MS2 run on SbGaS2Se [Cm] (remark: doubtful: it includes the strain energy of another functional's geometry) finished: formation energy from the elements = -0.4 eV per atom
rev-vdW-DF2 run on trigonal Ge2CdBr6 [P-31m] finished: formation energy from the elements = -0.9 eV per atom